First-principles data

With B3LYP-D4/C-PCM, we obtain for the fifth intermediate in the aqueous cleavage of the Si-N bond of Si(NH2)3-NHSi(OH)3 (a cluster model of silicon nitride) by HF with H3O⁺ (3 further explicit waters, etchant at 1 mol/L, its parts already together, associative path; at this point: adduct) a Si–N distance to the leaving group of 2.022 Å.
Calculations on gaseous Si(NMe2)2(OiPr) (name: bis(dimethylamido)(isopropoxo)silicon) with ωB97X-D3(BJ) yield a centre-to-ligand Si–N distance of 1.723 Å, a Si–O interatomic distance of 1.660 Å, a N–Si–N interatomic angle of 108 degrees, a θ_min(N–Si–O) of 103 degrees and a maximum bond angle θ(N-Si-O) of 116 degrees.
Calculations on the third transition state in the aqueous cleavage of the Si-N bond of Si(NH2)3-NHSiH3 (a cluster model of silicon nitride) by OH⁻ with N(CH3)4⁺ (3 further explicit waters, etchant at 1 mol/L, its parts already together, associative path; at this point: H transfer) with B3LYP-D4/C-PCM yield a Si–N distance to the leaving group of 1.927 Å and a magnitude of the imaginary frequency ν‡ of 632 cm^-1.
Calculations on the intermediate in the aqueous cleavage of the Si-N bond of Si(OH)3-N(SiH3)2 (a cluster model of silicon nitride) by water (helped by NH3) (3 further explicit waters, etchant at 1 mol/L, associative path; at this point: adduct) with B3LYP-D4/C-PCM yield a Si–N distance to the leaving group of 1.770 Å.
Calculations on an intermediate along the protonolysis pathway SiH3N(CH3)2(g) + HI(g) → SiH3I(g) + HN(CH3)2(g) (on the singlet surface, old Si-N bond retained and new H-N bond formed, other reacting bonds absent) with ωB97X-D3(BJ) yield an interatomic distance R(Si-N) for the bond cleaved during the reaction of 1.85 Å, a Mayer bond order of the Si–N bond broken in the reaction of 0.80, an interatomic distance R(H-I) for the bond cleaved during the reaction of 2.25 Å, a Mayer bond order of the H–I bond broken in the reaction of 0.33, a Si–I distance (bond formed in the reaction) of 3.30 Å and a Mayer bond order for the silicon–iodine bond established in the course of the reaction of 0.24.
Calculations on the first transition state in the aqueous cleavage of the Si-N bond of Si(NHSiH3)(NH2)2-NHSiH3 (a cluster model of silicon nitride) by OH⁻ (3 further explicit waters, etchant at 1 mol/L, associative path; at this point: Si-O forms) with B3LYP-D4/C-PCM yield a Si–N distance to the leaving group of 1.731 Å, a magnitude of the imaginary frequency ν‡ of 138 cm^-1, a silicon–oxygen separation along the forming bond of 2.527 Å and a bond angle between the attacking and departing groups of 77 degrees.
With ωB97X-D3(BJ), we obtain for gaseous Si(NH2)(NMe2) (name: amido(dimethylamido)silicon) a centre-to-ligand Si–N distance of 1.722 Å and a N–Si–N interatomic angle of 103 degrees.
Calculations on the second transition state in the aqueous cleavage of the Si-N bond of Si(NH2)2(OH)-NHSiH3 (a cluster model of silicon nitride) by acid hydrolysis with H3O⁺ (no further explicit waters, etchant at 1 mol/L, associative path; at this point: H transfer) with B3LYP-D4/C-PCM yield a Si–N distance to the leaving group of 1.915 Å and a magnitude of the imaginary frequency ν‡ of 1586 cm^-1.
Calculations on the third transition state in the aqueous cleavage of the Si-N bond of Si(NH2)3-NHSi(NH2)3 (a cluster model of silicon nitride) by HF (3 further explicit waters, etchant at 1 mol/L, associative path; at this point: H transfer) with B3LYP-D4/C-PCM yield a Si–N distance to the leaving group of 1.903 Å and a magnitude of the imaginary frequency ν‡ of 1025 cm^-1.
With ωB97X-D3(BJ), we obtain for gaseous Si(NEt2)(OMe)2⁻ (singlet, anion of: (diethylamido)dimethoxosilicon) a Si–N interatomic distance of 1.791 Å, a minimum center–ligand bond length r(Si–O) of 1.741 Å, a max. central atom-ligand distance d(Si-O) of 1.758 Å, a θ_min(N–Si–O) of 98 degrees, a maximum bond angle θ(N-Si-O) of 100 degrees and an O–Si–O interatomic angle of 94 degrees.
Calculations on the second intermediate species in hydrolytic Si–N bond scission aided by H2SO4 in Si(NHSiH3)2F-NHSiH3 (a molecular model of silicon nitride) in aqueous medium (3 further explicit waters, etchant at 1 mol/L, its parts already together, associative path; at this point: adduct) with B3LYP-D4/C-PCM yield a Si–N distance to the leaving group of 1.844 Å, an internuclear separation R(Si–O) of the new bond of 1.788 Å and an entering group–reaction centre–leaving group bond angle of 90 degrees.
Calculations on the third intermediate in the aqueous cleavage of the Si-N bond of Si(NHSiH3)(NH2)2-NHSiH3 (a cluster model of silicon nitride) by water (helped by H3PO4) (3 further explicit waters, etchant at 1 mol/L, associative path; at this point: adduct) with B3LYP-D4/C-PCM yield a Si–N distance to the leaving group of 1.758 Å, an internuclear separation R(Si–O) of the new bond of 1.652 Å and an entering group–reaction centre–leaving group bond angle of 117 degrees.
With B3LYP-D4/C-PCM, we obtain for intermediate 2 of the SiF3-N(SiH3)2 + HCl reaction (Si–N cleavage, aqueous, silicon nitride cluster model) (3 further explicit waters, etchant at 1 mol/L, its parts already together, associative path; at this point: adduct) a Si–N distance to the leaving group of 1.731 Å, an internuclear separation R(Si–O) of the new bond of 1.693 Å and an entering group–reaction centre–leaving group bond angle of 122 degrees.
Calculations on the third intermediate in the aqueous cleavage of the Si-N bond of Si(NH2)2(OH)-N(SiH3)2 (a cluster model of silicon nitride) by HF (3 further explicit waters, etchant at 1 mol/L, associative path; at this point: adduct) with B3LYP-D4/C-PCM yield a Si–N distance to the leaving group of 1.836 Å, an internuclear separation R(Si–F) of the new bond of 1.727 Å and an entering group–reaction centre–leaving group bond angle of 90 degrees.
With B3LYP-D4/C-PCM, we obtain for the third intermediate in the aqueous cleavage of the Si-N bond of Si(NHSiH3)2(OH)-NHSiH3 (a cluster model of silicon nitride) by H2SO4 (3 further explicit waters, etchant at 1 mol/L, its parts already together, associative path; at this point: adduct) a Si–N distance to the leaving group of 1.971 Å.
Calculations on the second intermediate in the aqueous cleavage of the Si-N bond of Si(NH2)2F-NH2 (a cluster model of silicon nitride) by water (3 further explicit waters, in pure water, associative path; at this point: adduct) with B3LYP-D4/C-PCM yield a Si–N distance to the leaving group of 1.989 Å, an internuclear separation R(Si–O) of the new bond of 1.695 Å and an entering group–reaction centre–leaving group bond angle of 86 degrees.
With B3LYP-D4/C-PCM, we obtain for the 2nd TS of Si-N scission in SiBN wet etching (etchant HF, water solvent, cluster model Si(NH2)3-NHBH2) (3 further explicit waters, etchant at 1 mol/L, associative path; at this point: Si-O forms and 2 H transfers) a Si–N distance to the leaving group of 1.826 Å, a magnitude of the imaginary frequency ν‡ of 1044 cm^-1, a silicon–oxygen separation along the forming bond of 2.035 Å and a bond angle between the attacking and departing groups of 170 degrees.
Calculations on the first transition state in the aqueous cleavage of the Si-N bond of SiH3-NHSiH3 (a cluster model of hydrogen-rich nitride or polysilazane) by F⁻ (3 further explicit waters, etchant at 1 mol/L, associative path; at this point: Si-F forms) with B3LYP-D4/C-PCM yield a Si–N distance to the leaving group of 1.737 Å, a magnitude of the imaginary frequency ν‡ of 41 cm^-1, a silicon–fluorine separation along the forming bond of 2.235 Å and a bond angle between the attacking and departing groups of 79 degrees.
With B3LYP-D4/C-PCM, we obtain for the third transition state in the aqueous cleavage of the Si-N bond of Si(NH2)3-N(CH3)SiH3 (a cluster model of SiCN) by acid hydrolysis with H3O⁺ (3 further explicit waters, etchant at 1 mol/L, associative path; at this point: 2 H transfers) a Si–N distance to the leaving group of 1.757 Å and a magnitude of the imaginary frequency ν‡ of 688 cm^-1.
Calculations on the initial intermediate in the aqueous NH3-mediated hydrolysis of the Si-N linkage in Si(NH2)2F-NHSiH3 (a molecular model of silicon nitride) (3 further explicit waters, etchant at 1 mol/L, associative path; at this point: adduct) with B3LYP-D4/C-PCM yield a Si–N distance to the leaving group of 1.753 Å, an internuclear separation R(Si–O) of the new bond of 1.782 Å and an entering group–reaction centre–leaving group bond angle of 93 degrees.
With B3LYP-D4/C-PCM, we obtain for the seventh intermediate in the aqueous cleavage of the Si-N bond of SiF2-NH in the ring SiF2NH(SiH2NH)2 (a cluster model of silicon nitride) by acid hydrolysis with H3O⁺ (3 further explicit waters, etchant at 1 mol/L, associative path; at this point: adduct) a Si–N distance to the leaving group of 2.015 Å.
With B3LYP-D4/C-PCM, we obtain for the first transition state in the aqueous cleavage of the Si-N bond of Si(NH2)2(OH)-NHSiH3 (a cluster model of silicon nitride) by HF with H3PO4 (3 further explicit waters, etchant at 1 mol/L, its parts already together, associative path; at this point: Si-F forms) (remark: the vibrations don't confirm a saddle) a Si–N distance to the leaving group of 1.676 Å, a magnitude of the imaginary frequency ν‡ of 29 cm^-1, a silicon–fluorine separation along the forming bond of 3.014 Å and a bond angle between the attacking and departing groups of 75 degrees.
Calculations on the second transition state in the aqueous cleavage of the Si-N bond of Si(NHSiH3)2F-NHSiH3 (a cluster model of silicon nitride) by HF with HCl (3 further explicit waters, etchant at 1 mol/L, its parts already together, associative path; at this point: H transfer) with B3LYP-D4/C-PCM yield a Si–N distance to the leaving group of 1.863 Å and a magnitude of the imaginary frequency ν‡ of 962 cm^-1.
Calculations on the second transition state in the aqueous cleavage of the Si-N bond of SiH-NH at a corner of the cage Si4(NH)6, whose other corners bear H (a cluster model of silicon nitride) by HF2⁻ (3 further explicit waters, etchant at 1 mol/L, associative path; at this point: Si-N breaks) with B3LYP-D4/C-PCM yield a Si–N distance to the leaving group of 2.469 Å and a magnitude of the imaginary frequency ν‡ of 98 cm^-1.
With B3LYP-D4/C-PCM, we obtain for the first transition state in the aqueous cleavage of the Si-N bond of Si(NH2)2F-NHSiH3 (a cluster model of silicon nitride) by HF (2 further explicit waters, etchant at 1 mol/L, associative path; at this point: Si-F forms) a Si–N distance to the leaving group of 1.687 Å, a magnitude of the imaginary frequency ν‡ of 94 cm^-1, a silicon–fluorine separation along the forming bond of 2.765 Å and a bond angle between the attacking and departing groups of 80 degrees.
Calculations on the fourth transition state in the aqueous cleavage of the Si-N bond of Si(NH2)2-NH in the ring Si(NH2)2NH(SiH2NH)2 (a cluster model of silicon nitride) by water (helped by H3PO4) (3 further explicit waters, etchant at 1 mol/L, associative path; at this point: H transfer) with B3LYP-D4/C-PCM yield a Si–N distance to the leaving group of 1.969 Å and a magnitude of the imaginary frequency ν‡ of 949 cm^-1.
Calculations on TS3 of the aqueous Si(NH2)2F-NH2 + H3PO4 reaction (Si–N cleavage, cluster model of SiN_x) (3 further explicit waters, etchant at 1 mol/L, associative path; at this point: Si-O forms) with B3LYP-D4/C-PCM yield a Si–N distance to the leaving group of 1.898 Å, a magnitude of the imaginary frequency ν‡ of 72 cm^-1, a silicon–oxygen separation along the forming bond of 2.791 Å and a bond angle between the attacking and departing groups of 71 degrees.
With B3LYP-D4/C-PCM, we obtain for the first transition state in the aqueous cleavage of the Si-N bond of SiF3-NHSiH3 (a cluster model of silicon nitride) by F⁻ (no further explicit waters, etchant at 1 mol/L, associative path; at this point: Si-F forms) a Si–N distance to the leaving group of 1.660 Å, a magnitude of the imaginary frequency ν‡ of 108 cm^-1, a silicon–fluorine separation along the forming bond of 2.780 Å and a bond angle between the attacking and departing groups of 65 degrees.
With B3LYP-D4/C-PCM, we obtain for the third transition state in the aqueous cleavage of the Si-N bond of Si(NH2)3-N(SiH3)2 (a cluster model of silicon nitride) by H2F3⁻ (3 further explicit waters, etchant at 1 mol/L, associative path; at this point: Si-N breaks) a Si–N distance to the leaving group of 2.442 Å and a magnitude of the imaginary frequency ν‡ of 155 cm^-1.
With B3LYP-D4/C-PCM, we obtain for the first transition state in the aqueous cleavage of the Si-N bond of Si(OSi(OH)3)(OH)2-NHSiH3 (a cluster model of nitride with silica on it) by HF with H3O⁺ (3 further explicit waters, etchant at 1 mol/L, its parts already together, associative path; at this point: Si-F forms) a Si–N distance to the leaving group of 1.869 Å, a magnitude of the imaginary frequency ν‡ of 164 cm^-1, a silicon–fluorine separation along the forming bond of 2.355 Å and a bond angle between the attacking and departing groups of 173 degrees.
With B3LYP-D4/C-PCM, we obtain for the first transition state in the aqueous cleavage of the Si-N bond of Si(NH2)3-NHSiH3 (a cluster model of silicon nitride) by HF with H3PO4 (3 further explicit waters, etchant at 1 mol/L, its parts already together, associative path; at this point: Si-F forms) (remark: the vibrations don't confirm a saddle) a Si–N distance to the leaving group of 1.682 Å, a magnitude of the imaginary frequency ν‡ of 24 cm^-1, a silicon–fluorine separation along the forming bond of 2.612 Å and a bond angle between the attacking and departing groups of 77 degrees.
With B3LYP-D4/C-PCM, we obtain for the fourth intermediate in the aqueous cleavage of the Si-N bond of Si(NH2)2(OH)-N(SiH3)2 (a cluster model of silicon nitride) by acid hydrolysis with H3O⁺ (3 further explicit waters, etchant at 1 mol/L, associative path; at this point: adduct) a Si–N distance to the leaving group of 2.023 Å.